Calculated properties

With PET-OMat-S (machine-learned potential), we obtain for a selenium dopant on a sulfur site (next to 1 Sn and 2 Zr) in S4 Sn1 Zr1 (Imma) (1 out of 16) a substitution energy of 0.23 eV.
With PBEsol, we obtain for a carbon dopant on a phosphorus site (3-fold site) in Au2 P3 (C2/m) (1 out of 18) a substitution energy of 1.69 eV.
With r²SCAN, we obtain for a niobium dopant on a molybdenum site in ordered W0.5Mo0.5O3 (P4mm) (1 out of 4) a substitution energy of -0.89 eV.
With PET-OMat-S+D3(BJ) (machine-learned potential), we obtain for Nb substituting for Zr (site 2 of 2) in ZrSnSSe3 (Cm) (1 in 6) a substitution energy of 1.83 eV.
Calculations on Pb substituting for Sc (site 2 of 2) in CdSc2S4 (I-4) (1 in 10) with PBE yield a substitution energy of 4.04 eV.
Calculations on a hafnium dopant on a tin site (site 3 of 3) in S2 Se4 Sn3 (P3m1) (1 out of 12) with PET-OMat-S+D3(BJ) (machine-learned potential) yield a substitution energy of -2.42 eV.
Calculations on Br substituting for S (next to 1 Cd and 3 Zn) in Cd4Zn2S3Se3 (P3m1) (1 in 9) with PBEsol (remark: doubtful) yield a substitution energy of 0.79 eV.
With PBE, we obtain for an iridium dopant on a palladium site in Br6 Ca1 Pd1 (R-3) (1 out of 4) a substitution energy of 0.04 eV.